DFT results

- BeLa3LuS7 in P63, P-for-S substitution (site 1 of 3), 1 in 14: GGA-PBEsol energy of substitution 3.2 eV
- FeCoHfSi2 in I-4m2, Mn-for-Co substitution, 1 in 5: optPBE-vdW (remark: doubtful: it includes the strain energy of another functional's geometry) energy of substitution 0.7 eV
- ThNiAl in P31m, Pb substituting for Al, 1 in 9: r²SCAN energy of substitution 0.7 eV
- Pb3O4 in Pbam, Bi-for-Pb substitution (site 1 of 2), 1 in 12: r²SCAN energy of substitution 0.3 eV
- Hf3Ta2NbN6 in P3m1, C-for-N substitution (site 4 of 6), 1 in 24: MACE-MPA-0 (machine-learned potential) energy of substitution 1.4 eV
- PbCO2Cl in C2/m, P-for-C substitution, 1 in 8: HSE (remark: doubtful: the cell's symmetry or starting geometry may have kept it from a lower structure) energy of substitution 0.6 eV
- YRh4Si2 in P42/mnm, Ga-for-Si substitution, 1 in 8: r²SCAN+SOC (remark: doubtful: it includes the strain energy of another functional's geometry) energy of substitution 0.9 eV
- CdZn3S2Se2 in P-4m2, P-for-S substitution, 1 in 8: GGA-PBEsol energy of substitution 2.1 eV
- Mn4CrSe8 in R-3m, Cd-for-Mn substitution (site 1 of 2), 1 in 8: r²SCAN energy of substitution 1.0 eV
- KBr3 in R-3m, Te-for-Br substitution (2-fold site), 1 in 24: DFT-LDA energy of substitution 1.4 eV
- Ba2MgAg7 in P-4m2, Ca-for-Mg substitution, 1 in 4: PET-OMat-S (machine-learned potential) energy of substitution -0.2 eV
- AlSBr in C2/m, Mg-for-Al substitution, 1 in 12: PET-OMat-S+D3(BJ) (machine-learned potential) energy of substitution 0.2 eV
- Y5TiN6 in C2/m, P-for-N substitution (site 1 of 2), 1 in 18: GGA-PBEsol energy of substitution 2.3 eV
- Cs2KRhF6 in Fm-3m, Ba-for-K substitution, 1 in 4: GGA-PBEsol energy of substitution -1.0 eV
- Sc4C3 in I-43d, Rh-for-Sc substitution, 1 in 16: LAK (remark: doubtful: it includes the strain energy of another functional's geometry) energy of substitution 2.3 eV
- CuBiO2 in P-1, Zn substituting for Cu (site 2 of 2), 1 in 6: r²SCAN energy of substitution 0.4 eV
- D022 TiAl3, Pd-for-Al substitution (site 2 of 2), 1 in 27: rev-vdW-DF2 (remark: doubtful: it includes the strain energy of another functional's geometry) energy of substitution -0.2 eV
- In3Ga2Al3P8 in Cm, Tl substituting for In (site 2 of 3), 1 in 6: r²SCAN energy of substitution 1.1 eV
- FeCuGe4 in Fmmm, Mo-for-Fe substitution, 1 in 4: r²SCAN energy of substitution 0.2 eV
- Nb2Ir2In in P4/mbm, Sn-for-In substitution, 1 in 6: MACE-MPA-0 (machine-learned potential) energy of substitution 0.0 eV
- MgTaN2 in I41/amd, O substituting for N, 1 in 16: DFT-LDA (remark: doubtful: it includes the strain energy of another functional's geometry) energy of substitution -2.2 eV
- L12 PdCu3 in Pm-3m, Sb-for-Pd substitution, 1 in 8: r²SCAN+SOC (remark: doubtful: it includes the strain energy of another functional's geometry) energy of substitution 0.6 eV
- Ti2WRu6Al3 in P-3m1, Hf-for-Ti substitution, 1 in 6: GGA-PBEsol energy of substitution 0.2 eV
- InAl3B2P6 in P3m1, Pb substituting for Al (site 1 of 3), 1 in 9: vdW-DF2 energy of substitution 3.3 eV
- MgMnHfSe4 in Imma, In substituting for Mn, 1 in 4: GGA-PBEsol energy of substitution -0.2 eV
- LaPd4Al in Cmmm, Hf-for-La substitution, 1 in 6: rev-vdW-DF2 (remark: doubtful: it includes the strain energy of another functional's geometry) energy of substitution 1.7 eV
- melilite-type Eu2MgSi2O7, Y-for-Eu substitution, 1 in 8: r²SCAN energy of substitution 1.4 eV
- Hf3AlN in Cmcm, F-for-N substitution, 1 in 6: GGA-PBEsol energy of substitution 1.2 eV
- Sn6Sb2TeSe3 in P-1, P-for-Se substitution (site 2 of 2), 1 in 9: HSE (remark: doubtful: the cells may differ in a second way, such as a distortion that only some of them made, so their differences needn't come from the stated change) energy of substitution 0.8 eV
- cubic perovskite BaMoO3 in Pm-3m, Cs-for-Ba substitution, 1 in 8: GGA-PBEsol (remark: doubtful) energy of substitution 2.7 eV
- TiPd2 in I4/mmm, Sn-for-Pd substitution, 1 in 18: HSE (remark: doubtful: it includes the strain energy of another functional's geometry) energy of substitution -0.4 eV
- In2Se5 in P1, Bi-for-Se substitution (site 4 of 5), 1 in 20: vdW-DF-cx (remark: doubtful: it includes the strain energy of another functional's geometry) energy of substitution 0.6 eV